{"formula": "MoSe2", "case": "2D form, in-plane strain: -0.5%, biaxial", "xc": "PBEsol", "remark": "without LO-TO splitting", "highest optical phonon frequency at Γ [cm⁻¹]": 356}
{"formula": "Heusler FeCo2Si", "xc": "r²SCAN", "cell volume per atom [Å³ per atom]": 11.0}
{"formula": "Sc3AlN4", "sg": "P4/mmm, #123", "case": "-1.2% uniaxial deformation along [110]", "xc": "PBEsol", "strain-induced change in total energy [meV/atom]": 1.875, "tension-positive uniaxial stress [GPa]": -4.658}
{"formula": "VSn2S6", "sg": "P-3m1, #164", "xc": "rev-vdW-DF2", "remark": "doubtful: the average over energy may be far from the value at the Fermi level itself, and can even change the other way", "D(E) averaged from about 0.2 eV below to about 0.2 eV above E_F [states/eV per atom]": 0.329}